Crystal & System & Theory & Remark & Core-level Si 2p3/2 binding energy (from the vacuum level of the adsorbate-free surface, calibrated to one measured line) [eV] & Core-level Si 2p3/2 binding-energy shift (relative to the substrate's own line) [eV] \\
\hline
unpassivated Si(111) surface in the 2×2 adatom–rest-atom structure & surface Si atom (bonded to 2 Si, and to O of the adsorbate; 0.3 Å above the adsorbate-free surface's top heavy atom) beside intact adsorbed acetic acid, surface coverage 0.65 nm⁻² & HSE06 ΔSCF on r2SCAN+rVV10 geometries & the real surface's full reconstruction is left out; at best metastable, as a reacted form is lower; a bond of the surface opens & 104.72 & 0.62 \\
bare β-Si3N4(0001) & surface Si atom (bonded to 3 N, and to N of the adsorbate; 0.2 Å below the adsorbate-free surface's top heavy atom; one of 2 alike) beside reacted SiMe2(NMe2)2 (split into C6H17N2Si (on N and Si) and H (on N)), coverage 0.67 per nm² & PBEsol ΔSCF on r2SCAN+rVV10 geometries & its lab check passed, but had no case like this; the surface is metastable, as it has a lower form; other products may be lower & 107.40 & 0.68 \\
(101) face of alpha-cristobalite SiO$_{2}$ carrying 4.9 hydroxyls per square nanometre as single silanols & Si atom (in H2IO3Si; bonded to H, O and I, and to O of the surface) of the adsorbed product of the step O-SiH2I* + O3 → O-SiHI(OOOH)* (earlier: SiH2I2 binds at O-H and loses I as HI), surface coverage 0.61 nm⁻² & PBEsol ΔSCF on r2SCAN+rVV10 geometries & its lab check passed, but had no case like this; the product may have lower forms & 108.23 & -0.17 \\